First-principles data

| formula | space group | experiment | method | result |
|---|---|---|---|---|
| ThFe4Al8 | I4/mmm | - | r2SCAN | shear modulus μ 86.1 GPa; elastic modulus 208 GPa; negative ratio of transverse to axial strain 0.21; theoretical density 5.69 g/cm³; bulk modulus (K) 118 GPa; universal anisotropy index A^U 0.33 |
| CeAm4N5 | R-3m, #166 | - | r2SCAN | calculated SOC-corrected band gap 0.00 eV |
| TiRh6Zn5 | Cmmm, #65 | - | r2SCAN | real part of the dielectric function at 633 nm 3.2; absorptive part ε2 of the complex permittivity for 633 nm light 20 |
| PrRhIn5 | P4/mmm, #123 | - | r2SCAN | imaginary part of the interband dielectric function at 3 eV 13; imaginary part of the interband dielectric function at 5 eV 6.6 |
| YZn6Ga2 | P4/mmm, #123 | - | r2SCAN | yttrium electric field gradient (Vzz) 4.21 ×10²¹ V/m²; Y quadrupolar asymmetry parameter ηQ 0.00; gallium electric field gradient (Vzz) 2.92 ×10²¹ V/m²; Ga quadrupolar asymmetry parameter ηQ 0.00; Ga NQCC (absolute value) 12.1 MHz; Ga NQR frequency ν_NQR (highest line) 6.03 MHz |
| SrCrTeO6 | P312, #149 | - | r2SCAN | ⟨q_Bader⟩(Sr) 1.72 e; ⟨q_Bader⟩(Cr) 2.07 e; ⟨q_Bader⟩(Te) 3.40 e; ⟨q_Bader⟩(O) -1.20 e |
| LaCuGaAl | R3m, #160 | - | r2SCAN | per-atom electron population of the occupied La(5d) states 2.1; band center ε_5d − EF of occupied La states -1.62 eV; per-atom electron population of the occupied La(4f) states 0.1; band center ε_4f − EF of occupied La states -1.24 eV; per-atom electron population of the occupied Cu(3d) states 9.7; band center ε_3d − EF of occupied Cu states -3.44 eV |
| Tl4GeSe4 | C2/c, #15 | Tl4GeSe4 (monoclinic): band gap = 1.6 eV | r2SCAN | r2SCAN band gap without spin-orbit coupling 1.27 eV |
| Sr3LaAg4 | P4/mmm, #123 | - | r2SCAN | 400–700 nm absorption cross section per volume of a sphere in water in the small-particle limit 32 μm²/μm³; 700–1350 nm absorption cross section per volume of a sphere in water in the small-particle limit 11 μm²/μm³ |
| La6Au3N2 | I4/mmm | - | r2SCAN | enthalpy of formation -0.99 eV/atom |
| ScCoNiSn | F-43m, #216 | - | r2SCAN | imaginary part of the interband dielectric function at 0.5 eV 12; imaginary part of the interband dielectric function at 0.75 eV 8.3; imaginary part of the interband dielectric function at 1 eV 7.1; imaginary part of the interband dielectric function at 1.25 eV 8.5; imaginary part of the interband dielectric function at 1.5 eV 21; imaginary part of the interband dielectric function at 2 eV 28 |
| Na4Ni3Sb2O10 | C2/m, #12 | - | r²SCAN+U | per-atom electron population of the occupied O(2p) states 5.2; centre of gravity of the occupied O 2p states with respect to the top of the valence band -2.77 eV |